4H polytype of SiC (P6₃mc) with bismuth substituted for 6.25% of its silicon atoms (3.0×10²¹ dopants per cm³), periodic array of neutral dopants, site beside 4 C (quasi-cubic), at the undoped r2SCAN lattice, site symmetry 3m, no spin-orbit coupling
functional: LAK on r2SCAN geometries
remark: not checked against measurements; another form is close in energy, and other methods may prefer it; its carriers are neither clearly free nor bound
E_V(doped) − E_V(undoped) with the host cores aligned: 0.000 eV
band-unfolding weight of the VBM state: 82 %
Bi contribution to the valence band maximum: 8.2 %

boron-doped germanium (Fd-3m) with a substitutional dopant concentration of 3.4×10²⁰ cm⁻³ (0.781 at.%), periodic array of neutral dopants, at the undoped r2SCAN lattice, no spin-orbit coupling, conduction band edge taken at L
functional: LAK on r2SCAN geometries
remark: not checked against measurements
E_V(doped) − E_V(undoped) with the host cores aligned: 0.031 eV
band-unfolding weight of the VBM state: 99 %
B contribution to the valence band maximum: 0.7 %
E_C(doped) − E_C(undoped) with the host cores aligned: 0.012 eV
Bloch spectral weight of the CB edge: 99 %
atom-projected weight of B at the conduction band edge E_C: 0.6 %

indium-doped germanium (Fd-3m) with a substitutional dopant concentration of 8.1×10²⁰ cm⁻³ (1.85 at.%), periodic array of neutral dopants, at the undoped r2SCAN lattice, no spin-orbit coupling, conduction band edge taken at L
functional: HSE06 on r2SCAN geometries
remark: not checked against measurements
E_V(doped) − E_V(undoped) with the host cores aligned: 0.208 eV
band-unfolding weight of the VBM state: 89 %
In contribution to the valence band maximum: 5.4 %
E_C(doped) − E_C(undoped) with the host cores aligned: 0.071 eV
Bloch spectral weight of the CB edge: 96 %
atom-projected weight of In at the conduction band edge E_C: 0.8 %

GaN (P63mc) with Se on 1.39% of the N sites (6.1×10²⁰ cm⁻³), periodic array of neutral dopants, at the undoped r2SCAN lattice, no spin-orbit coupling
functional: LAK on r2SCAN geometries
remark: not checked against measurements
E_V(doped) − E_V(undoped) with the host cores aligned: -0.010 eV
band-unfolding weight of the VBM state: 99 %
Se contribution to the valence band maximum: 0.8 %
E_C(doped) − E_C(undoped) with the host cores aligned: -0.014 eV
Bloch spectral weight of the CB edge: 98 %
atom-projected weight of Se at the conduction band edge E_C: 0.4 %

Lu-doped InGaZnO4 (R3m, 11.1% of In sites substituted, 1.4×10²¹ cm⁻³), crystal with Ga and Zn in separate layers, periodic array of neutral dopants, at the undoped r2SCAN lattice, no spin-orbit coupling
functional: DFT (r2SCAN)
remark: not checked against measurements
E_V(doped) − E_V(undoped) with the host cores aligned: -0.007 eV
band-unfolding weight of the VBM state: 99 %
Lu contribution to the valence band maximum: 0.1 %
E_C(doped) − E_C(undoped) with the host cores aligned: 0.121 eV
Bloch spectral weight of the CB edge: 98 %
atom-projected weight of Lu at the conduction band edge E_C: 1.3 %

P42/mnm phase of SnO2 containing 1.7×10²¹ niobium atoms per cm³ in place of 6.25% of its tin atoms, periodic array of neutral dopants, at the undoped r2SCAN lattice, no spin-orbit coupling
functional: TASK on r2SCAN geometries
remark: not checked against measurements; dopant states pin the Fermi level, so the carrier count is an estimate
E_V(doped) − E_V(undoped) with the host cores aligned: -0.003 eV
band-unfolding weight of the VBM state: 100 %
Nb contribution to the valence band maximum: 0.0 %
difference in valence band edge energy between spin channels (minority minus majority): -0.011 eV
E_C(doped) − E_C(undoped) with the host cores aligned: 0.219 eV
Bloch spectral weight of the CB edge: 80 %

gallium-doped silicon (Fd-3m) with a substitutional dopant concentration of 9.2×10²⁰ cm⁻³ (1.85 at.%), periodic array of neutral dopants, at the undoped r2SCAN lattice, no spin-orbit coupling
functional: HSE06 on r2SCAN geometries
remark: not checked against measurements
E_V(doped) − E_V(undoped) with the host cores aligned: 0.212 eV
band-unfolding weight of the VBM state: 89 %
Ga contribution to the valence band maximum: 8.2 %
E_C(doped) − E_C(undoped) with the host cores aligned: 0.066 eV
Bloch spectral weight of the CB edge: 99 %
atom-projected weight of Ga at the conduction band edge E_C: 1.6 %

Mg-doped InP (F-43m, 6.1×10²⁰ cm⁻³, 3.12% of In sites substituted), periodic array of neutral dopants, at the undoped r2SCAN+rVV10 lattice, no spin-orbit coupling
functional: DFT (r2SCAN)
remark: not checked against measurements
E_V(doped) − E_V(undoped) with the host cores aligned: 0.032 eV
band-unfolding weight of the VBM state: 99 %
Mg contribution to the valence band maximum: 0.3 %
E_C(doped) − E_C(undoped) with the host cores aligned: 0.082 eV
Bloch spectral weight of the CB edge: 97 %
atom-projected weight of Mg at the conduction band edge E_C: 0.2 %

4H polytype of SiC (P6₃mc) with tin substituted for 2.78% of its silicon atoms (1.3×10²¹ dopants per cm³), periodic array of neutral dopants, site beside 4 C (hexagonal), at the undoped r2SCAN lattice, site symmetry 3m, no spin-orbit coupling
functional: DFT (r2SCAN)
remark: not checked against measurements; another form is close in energy, and other methods may prefer it
E_V(doped) − E_V(undoped) with the host cores aligned: 0.030 eV
band-unfolding weight of the VBM state: 92 %
Sn contribution to the valence band maximum: 3.5 %
E_C(doped) − E_C(undoped) with the host cores aligned: 0.017 eV
Bloch spectral weight of the CB edge: 98 %
atom-projected weight of Sn at the conduction band edge E_C: 2.1 %

Si3Ge (P-4m2) with Sb on 3.12% of the Ge sites (3.8×10²⁰ cm⁻³), ordered alloy, periodic array of neutral dopants, at the undoped r2SCAN lattice, no spin-orbit coupling
functional: HSE06 on r2SCAN geometries
remark: not checked against measurements
E_V(doped) − E_V(undoped) with the host cores aligned: -0.020 eV
band-unfolding weight of the VBM state: 100 %
Sb contribution to the valence band maximum: 1.2 %
E_C(doped) − E_C(undoped) with the host cores aligned: -0.088 eV
Bloch spectral weight of the CB edge: 97 %
atom-projected weight of Sb at the conduction band edge E_C: 4.3 %

Sn-doped SiGe (F-43m, 8.7×10²⁰ cm⁻³, 3.7% of Ge sites substituted), ordered alloy, periodic array of neutral dopants, at the undoped r2SCAN lattice, no spin-orbit coupling
functional: DFT (r2SCAN)
remark: not checked against measurements
E_V(doped) − E_V(undoped) with the host cores aligned: 0.038 eV
band-unfolding weight of the VBM state: 98 %
Sn contribution to the valence band maximum: 4.3 %
E_C(doped) − E_C(undoped) with the host cores aligned: 0.005 eV
Bloch spectral weight of the CB edge: 99 %
atom-projected weight of Sn at the conduction band edge E_C: 2.1 %

heavily bismuth-doped silicon (Fd-3m, 3.12% of sites substituted, 1.5×10²¹ cm⁻³), periodic array of neutral dopants, at the undoped r2SCAN lattice, no spin-orbit coupling
functional: HSE06 on r2SCAN geometries
remark: not checked against measurements
E_V(doped) − E_V(undoped) with the host cores aligned: -0.043 eV
band-unfolding weight of the VBM state: 97 %
Bi contribution to the valence band maximum: 6.8 %
E_C(doped) − E_C(undoped) with the host cores aligned: -0.211 eV
Bloch spectral weight of the CB edge: 84 %
atom-projected weight of Bi at the conduction band edge E_C: 11 %

GaN (P63mc) with O on 1.39% of the N sites (6.1×10²⁰ cm⁻³), periodic array of neutral dopants, at the undoped r2SCAN lattice, no spin-orbit coupling
functional: DFT (r2SCAN)
remark: not checked against measurements
E_V(doped) − E_V(undoped) with the host cores aligned: -0.036 eV
band-unfolding weight of the VBM state: 99 %
O contribution to the valence band maximum: 0.2 %
E_C(doped) − E_C(undoped) with the host cores aligned: -0.102 eV
Bloch spectral weight of the CB edge: 98 %
atom-projected weight of O at the conduction band edge E_C: 1.2 %

O-doped InAs (F-43m, 2.8×10²⁰ cm⁻³, 1.56% of As sites substituted), periodic array of neutral dopants, at the undoped r2SCAN+rVV10 lattice, no spin-orbit coupling
functional: LAK on r2SCAN geometries
remark: not checked against measurements; its carriers are neither clearly free nor bound
E_V(doped) − E_V(undoped) with the host cores aligned: -0.025 eV
band-unfolding weight of the VBM state: 96 %
O contribution to the valence band maximum: 0.4 %

Ge-doped InGaZnO4 (R3m, 11.1% of In sites substituted, 1.4×10²¹ cm⁻³), crystal with Ga and Zn in separate layers, periodic array of neutral dopants, at the undoped r2SCAN lattice, no spin-orbit coupling
functional: LAK on r2SCAN geometries
remark: not checked against measurements
E_V(doped) − E_V(undoped) with the host cores aligned: 0.015 eV
band-unfolding weight of the VBM state: 98 %
Ge contribution to the valence band maximum: 0.0 %
E_C(doped) − E_C(undoped) with the host cores aligned: -0.161 eV
Bloch spectral weight of the CB edge: 97 %
atom-projected weight of Ge at the conduction band edge E_C: 3.9 %

P42/mnm SnO2 containing 5.7×10²⁰ Nb atoms/cm³ in place of 2.08% of the Sn atoms, periodic array of neutral dopants, at the undoped r2SCAN lattice, no spin-orbit coupling
functional: DFT (r2SCAN)
remark: not checked against measurements; dopant states pin the Fermi level, so the carrier count is an estimate
E_V(doped) − E_V(undoped) with the host cores aligned: -0.019 eV
band-unfolding weight of the VBM state: 98 %
Nb contribution to the valence band maximum: 0.0 %
E_C(doped) − E_C(undoped) with the host cores aligned: 0.046 eV
Bloch spectral weight of the CB edge: 97 %
atom-projected weight of Nb at the conduction band edge E_C: 0.5 %